According to DFT-r2SCAN, interstitial O near the interface of SiO2 on the polar faces of 4H-SiC (0.3 Å inside 4H-SiC at interface 1 with SiO2 (Si face, (0001)), bonds to 1 C plus 1 Si in the 0 charge state and to 4 Si in the -2 charge state) (remark: one site in one model; one charge is only metastable; its depth differs with its charge; the same calculation in HSE06 missed its lab check) has a position of the 0/-1 charge transition level relative to the valence-band maximum of 4H-SiC of 5.46 eV and a position of the 0/-2 charge transition level relative to the valence-band maximum of 4H-SiC of 3.11 eV.